{"formula": "NaZn2InTe4", "sg": "I-42m", "xc": "strained cells' stresses (r²SCAN)", "longitudinal elastic modulus (AMSET input) [GPa]": 52}
{"formula": "ordered Mg₀.₅Cd₀.₅O", "sg": "Pna2₁", "case": "temperature: 900, bands: hse06, carriers: electrons, doping: 19", "xc": "strained cells' stresses (r²SCAN)", "longitudinal elastic modulus (AMSET input) [GPa]": 159}
{"formula": "BiAs₂S₄", "sg": "P1", "xc": "strained cells' stresses (r²SCAN+rVV10)", "longitudinal elastic modulus (AMSET input) [GPa]": 40}
{"formula": "CdV₂O₆ (cadmium metavanadate)", "sg": "Pbcn", "xc": "strained cells' stresses (r²SCAN)", "longitudinal elastic modulus (AMSET input) [GPa]": 197}
{"formula": "β-GaO(OH)", "sg": "Pmn21", "xc": "strained cells' stresses (r²SCAN+rVV10)", "longitudinal elastic modulus (AMSET input) [GPa]": 304}
{"formula": "Sr₃Ga₂P₄", "sg": "C2/c", "case": "temperature: 600, bands: hse06, carriers: electrons, doping: 19", "xc": "strained cells' stresses (r²SCAN+U)", "longitudinal elastic modulus (AMSET input) [GPa]": 96}
{"formula": "Zn₃Te₂Se", "sg": "Cc", "xc": "strained cells' stresses (r²SCAN)", "longitudinal elastic modulus (AMSET input) [GPa]": 90}
{"formula": "Ba₂SnTe₃", "sg": "C2/c", "xc": "strained cells' stresses (r²SCAN+rVV10)", "longitudinal elastic modulus (AMSET input) [GPa]": 52}